gaseous ZnMe(dmp), name: (3-dimethylaminopropyl)(methyl)zinc by G0W0@ωB97X-D3(BJ)//ωB97X-D3(BJ) (remark: not checked against measurements) → ionisation energy of occupied level 20, counted from the highest, degenerate levels grouped 22.0 eV, ionisation energy of occupied level 21, counted from the highest, degenerate levels grouped 23.4 eV, ionisation energy of occupied level 22, counted from the highest, degenerate levels grouped 24.5 eV, ionisation energy of occupied level 23, counted from the highest, degenerate levels grouped 29.1 eV